Computed values

transition-state theory on HSE06-D3(BJ)//r²SCAN+rVV10 gives the reaction O-H* + HfCp(OMe)3 → O-Hf(C5H5)(OMe)2* + MeOH (HfCp(OMe)3 = (cyclopentadienyl)trimethoxohafnium) at a full inhibitor layer of bis(dimethylamino)dimethylsilane (bound by SiMe2(NMe2)2 + H* → SiC4H12N* + C2H7N; 1.7 per nm²) on non-crystalline HfO2 with 6.7 surface OH groups per square nanometer (1.19 nm² periodic slab, gas held at 10 Pa) (remark: not checked against measurements; from a constrained structure, not a true saddle; includes a rearrangement of the surface; one patch of a glass that a learned potential made; the top may be a constrained point on the way into the layer; with estimated vibrations) a log₁₀ of the net reaction rate per surface site (s⁻¹) at 150 °C, side reactions ignored of -6.6, a log₁₀ of the net reaction rate per surface site (s⁻¹) at 250 °C, side reactions ignored of -6.8 and a log₁₀ of the net reaction rate per surface site (s⁻¹) at 350 °C, side reactions ignored of -6.9. transition-state theory on ωB97M-V//r²SCAN+rVV10 gives the reaction N-H* + HfCl4 → N-HfCl3* + HCl at a full inhibitor layer of pivalic acid (bound by tBuCOOH + NH2* → C5H9O2* + NH3; 3.4 per nm²), less one molecule per cell, on amorphous Si3N4 with surface densities of 4.3 NH2 and 4.3 NH per nm² (1.16 nm² periodic slab, gas held at 10 Pa) (remark: not checked against measurements; from a constrained structure, not a true saddle; its edge-sharing tetrahedra may be unusually reactive; one patch of a glass that a learned potential made; the slab has a lower form; the true top may be higher; with estimated vibrations) a log₁₀ of the net reaction rate per surface site (s⁻¹) at 150 °C, side reactions ignored of -10.9, a log₁₀ of the net reaction rate per surface site (s⁻¹) at 250 °C, side reactions ignored of -6.3 and a log₁₀ of the net reaction rate per surface site (s⁻¹) at 350 °C, side reactions ignored of -4.1. transition-state theory on optB88-vdW//r²SCAN+rVV10 gives the reaction [C4H10O3P]* + Ru(dmbd)(CO)3 → [C4H10O3P]Ru(dmbd)(CO)2* + CO (Ru(dmbd)(CO)3 = tricarbonyl(2,3-dimethylbutadiene)ruthenium) at a full inhibitor layer of butylphosphonic acid (bound by BuPO3H2 → PC4H10O3* + ½ H2; 5.4 per nm²) on bare Cu(111) (1.48 nm² cell, gas at 10 Pa) (remark: not checked against measurements; from a constrained structure, not a true saddle; the final products' energy is unknown; with estimated vibrations) a log₁₀ of the net reaction rate per surface site (s⁻¹) at 150 °C, side reactions ignored of -64.7, a log₁₀ of the net reaction rate per surface site (s⁻¹) at 250 °C, side reactions ignored of -53.0 and a log₁₀ of the net reaction rate per surface site (s⁻¹) at 350 °C, side reactions ignored of -45.0. transition-state theory on r²SCAN+rVV10 predicts that the reaction [C6H5N]H* + Ta(NtBu)(NMe2)3 → [C6H5N]Ta(NtBu)(NMe2)2* + HNMe2 (Ta(NtBu)(NMe2)3 = (tert-butylimido)tris(dimethylamido)tantalum) at a full inhibitor layer of aniline (bound by aniline → C6H6N* + ½ H2; 1.9 per nm²) on bare (0001) face of ruthenium (1.57 nm² periodic slab, gas held at 10 Pa) (remark: not checked against measurements; with estimated vibrations) has a log₁₀ of the net reaction rate per surface site (s⁻¹) at 150 °C, side reactions ignored of -0.7, a log₁₀ of the net reaction rate per surface site (s⁻¹) at 250 °C, side reactions ignored of -1.9 and a log₁₀ of the net reaction rate per surface site (s⁻¹) at 350 °C, side reactions ignored of -2.7.